{"compound": "TiN", "space_group": "Fm-3m", "system": "on the lattice of ScN", "method": "rSCAN", "magnetic moment [μB per atom]": 0.00}
{"compound": "O8Ti3V", "space_group": "Cm, monoclinic", "system": "under biaxial strain of -1% in the (001) plane", "method": "PBEsol", "magnetic moment [μB per atom]": 0.08}
{"compound": "O6RuSr2Zr", "space_group": "I4/m, tetragonal", "method": "PBE", "magnetic moment [μB per atom]": 0.20}
{"compound": "Gd2Pd6Ga3Al15", "space_group": "R32", "method": "PBE+U", "magnetic moment [μB per atom]": 0.00}
{"compound": "calcite-type BFeO3", "space_group": "R-3c, rhombohedral", "method": "PBE+U", "remark": "not the ground state", "magnetic moment [μB per atom]": 1.00}
{"compound": "Co2FeMnNi4", "space_group": "Pmm2, orthorhombic", "system": "uniaxial [100] strain of -1%", "method": "PBEsol", "magnetic moment [μB per atom]": 1.40}
{"compound": "MnNi2Zn", "space_group": "Pmmm, orthorhombic", "method": "LDA", "magnetic moment [μB per atom]": 1.06}
{"compound": "high-temperature clinopyroxene CrLiO6Si2", "system": "FM spin arrangement", "method": "r2SCAN+rVV10", "magnetic moment [μB per atom]": 0.30}
{"compound": "MnO8ReTl3", "space_group": "Cm, monoclinic", "method": "r2SCAN", "magnetic moment [μB per atom]": 0.00}
{"compound": "face-centered cubic Ni", "system": "opposite spins on successive (111) layers", "measured": "Ni (Fm-3m): saturation moment per atom 0.6 μB (bulk value)", "method": "WC", "magnetic moment [μB per atom]": 0.00}
{"compound": "CuRh2", "space_group": "I4/mcm, tetragonal", "method": "WC", "magnetic moment [μB per atom]": 0.52}
{"compound": "GeNi3O4", "space_group": "Cm, monoclinic", "system": "uniaxial [001] strain of +1%", "method": "rev-vdW-DF2", "magnetic moment [μB per atom]": 0.47}
{"compound": "double perovskite La2CrFeO6", "space_group": "R-3", "system": "-3% uniaxial strain along [0001], other dimensions held", "method": "AM05", "remark": "not the ground state", "magnetic moment [μB per atom]": 0.75}
{"compound": "Mn3SnC", "space_group": "Pm-3m", "system": "+2% biaxial strain in the (001) plane", "measured": "unstrained Mn3SnC (perovskite, Pm-3m): saturation moment per atom 0.42 μB (ferromagnetic, per Mn atom)", "method": "LAK", "magnetic moment [μB per atom]": 1.80}
{"compound": "Lu2Co2In", "space_group": "P4/mbm", "method": "PBE", "magnetic moment [μB per atom]": 0.17}
{"compound": "trirutile Cr2WO6", "space_group": "P42/mnm", "method": "PBE+U", "magnetic moment [μB per atom]": 0.67}
{"compound": "Co2Ge2PdRu", "space_group": "P-6m2, hexagonal", "system": "external pressure of 20 GPa", "method": "BLYP", "magnetic moment [μB per atom]": 0.00}
{"compound": "CoFe", "space_group": "Pm-3m, cubic", "system": "[111] axis strained by +3%, remaining dimensions unchanged", "measured": "unstrained CoFe (Pm-3m): saturation moment per atom 2.5 μB (0 K)", "method": "RPBE", "magnetic moment [μB per atom]": 2.29}
{"compound": "PVSe4", "space_group": "P-6m2", "method": "LDA", "magnetic moment [μB per atom]": 0.00}
{"compound": "CoNiSi", "space_group": "F-43m, cubic", "method": "revPBE", "magnetic moment [μB per atom]": 0.50}
{"compound": "Bi2FeO6Ru", "space_group": "Pmm2, orthorhombic", "method": "MS2", "remark": "doubtful", "magnetic moment [μB per atom]": 0.33}
{"compound": "NbO4V", "space_group": "Cmmm, orthorhombic", "method": "PBE+rVV10L", "magnetic moment [μB per atom]": 0.30}
{"compound": "CrI2", "space_group": "P21, monoclinic", "system": "under biaxial strain of +4.5% in the (010) plane", "method": "vdW-DF-C09", "magnetic moment [μB per atom]": 0.00}
{"compound": "H2MnO2", "space_group": "C2/m", "system": "+1% uniaxial strain along [100]", "method": "LAK", "magnetic moment [μB per atom]": 0.00}